DFT results

| Formula | Space group | Case | Functional | Remark | Result |
|---|---|---|---|---|---|
| Ca$_2$LaFeO$_6$ (calcium lanthanum iron oxide) | R$\bar{3}$ | under biaxial strain of -2.4% in the (0001) plane | PET-OMat-S (machine-learned potential) | - | E(ε) − E(0) 13.17 meV per atom; mean in-plane stress (negative in compression) -6.589 GPa |
| MoSSe | C2/m | (100)-plane biaxial strain: +2%, cell clamped out of plane | SevenNet-0+D3(BJ) (machine-learned potential) | - | E(ε) − E(0) 11.06 meV per atom; mean in-plane stress (negative in compression) 4.487 GPa |
| WTi$_2$V$_2$C$_5$ (tungsten titanium vanadium carbide) | R3m | (0001)-plane biaxial strain: +2.4%, cell clamped out of plane | PET-MAD-S 1.6 (machine-learned potential) | - | E(ε) − E(0) 19.75 meV per atom; mean in-plane stress (negative in compression) 12.98 GPa |
| intermetallic Zn$_5$Ga | P$\bar{6}$m2 | [1$\bar{1}$00] axis strained uniaxially by -3% | WC | doubtful | E(ε) − E(0) 5.403 meV per atom |
| Al$_4$CuNiRhRu | Pmm2 | shear strain of +1.5% between the [100] and [010] directions | PET-MAD-S 1.6 (machine-learned potential) | - | E(ε) − E(0) 1.156 meV per atom; shearing stress (τ) 1.914 GPa |
| LuReNiAl | F-43m | +1.2% biaxial strain in the (001) plane | PET-MAD-S 1.6 (machine-learned potential) | - | E(ε) − E(0) 2.708 meV per atom; mean in-plane stress (negative in compression) 2.283 GPa |
| GaSSeTl | P$\bar{6}$m2 | [1$\bar{1}$00] axis strained uniaxially by +1% | PBE+D3(BJ) | - | E(ε) − E(0) 0.453 meV per atom; longitudinal stress in uniaxial tension (+) or compression (−) 0.617 GPa |
| AgIn | P-6m2 | +2% biaxial strain in the (11-20) plane | MACE-MPA-0 (machine-learned potential) | - | E(ε) − E(0) 3.034 meV per atom; mean in-plane stress (negative in compression) 1.103 GPa |
| beta-I$_2$Pt | - | shear strain of +1.5% between the [100] and [010] directions | LDA | - | E(ε) − E(0) 0.609 meV per atom; shearing stress (τ) 0.467 GPa |
| As$_5$Ga$_3$In$_4$P$_2$ | R3m | under biaxial strain of +2.4% in the (0001) plane | MACE-MPA-0 (machine-learned potential) | - | E(ε) − E(0) 10.26 meV per atom; mean in-plane stress (negative in compression) 2.519 GPa |
| K$_2$NbO$_6$Sb | Pmm2 | under biaxial strain of -2% in the (100) plane | PET-OMat-S (machine-learned potential) | - | E(ε) − E(0) 11.58 meV per atom; mean in-plane stress (negative in compression) -6.953 GPa |
| WGeSi2O8 | C2/m | -0.5% uniaxial strain along [010] | PBE | - | E(ε) − E(0) 0.301 meV per atom; longitudinal stress in uniaxial tension (+) or compression (−) -1.918 GPa |
| CN$_7$Ti$_8$ | Cmmm | under biaxial strain of +2% in the (001) plane | GFN1-xTB (tight binding) | - | E(ε) − E(0) 9.221 meV per atom; mean in-plane stress (negative in compression) 7.069 GPa |
| Pb$_2$SeSnTe$_2$ | Cm | under biaxial strain of -2.25% in the (100) plane | MACE-MPA-0 (machine-learned potential) | - | E(ε) − E(0) 5.120 meV per atom; mean in-plane stress (negative in compression) -1.113 GPa |
| alumotantite (AlO$_4$Ta) | - | under biaxial strain of +1.6% in the (010) plane | r²SCAN | - | E(ε) − E(0) 7.444 meV per atom; mean in-plane stress (negative in compression) 7.329 GPa |
| stannite Cu$_2$HgSiTe$_4$ | - | [110] axis strained uniaxially by +0.75% | PW91 | - | E(ε) − E(0) 0.260 meV per atom; longitudinal stress in uniaxial tension (+) or compression (−) 0.416 GPa |
| Ba2TiSnO6 | P4/mmm | +2% uniaxial strain along [001] | rigid-ion Morse (force field) | - | E(ε) − E(0) 2.760 meV per atom; longitudinal stress in uniaxial tension (+) or compression (−) 3.232 GPa |
| VW2NbS8 | Pmm2 | -0.75% biaxial strain in the (010) plane | PBE+D3(BJ) | - | E(ε) − E(0) 1.715 meV per atom; mean in-plane stress (negative in compression) -1.981 GPa |
| intermetallic Ni$_3$AgAl$_4$ | Cmmm | under biaxial strain of +1.5% in the (001) plane | CHGNet 0.3.0 (machine-learned potential) | - | E(ε) − E(0) 2.089 meV per atom; mean in-plane stress (negative in compression) 1.827 GPa |
| Mg$_2$ZnO$_3$ (magnesium zinc oxide) | Immm | under biaxial strain of -2.4% in the (010) plane | PET-OMAD-S (machine-learned potential) | - | E(ε) − E(0) 11.60 meV per atom; mean in-plane stress (negative in compression) -8.566 GPa |
| ordered Mg$_{0.25}$Cd$_{0.75}$Te | Cm | under biaxial strain of +2.4% in the (010) plane | PBEsol | - | E(ε) − E(0) 7.103 meV per atom; mean in-plane stress (negative in compression) 1.482 GPa |
| ordered MoS$_{0.25}$SeTe$_{0.75}$ | P3m1 | under biaxial strain of +3% in the (0001) plane | r2SCAN+rVV10 | - | E(ε) − E(0) 22.89 meV per atom; mean in-plane stress (negative in compression) 5.339 GPa |
| cubic BaF$_2$ | Fm$\bar{3}$m | (110)-plane biaxial strain: -3%, cell clamped out of plane | PW91 | - | E(ε) − E(0) 17.55 meV per atom; mean in-plane stress (negative in compression) -4.407 GPa |
| CGe$_3$Si$_3$Sn | Cm | [010] axis strained uniaxially by -1.5% | GFN1-xTB (tight binding) | - | E(ε) − E(0) 0.596 meV per atom; longitudinal stress in uniaxial tension (+) or compression (−) -0.668 GPa |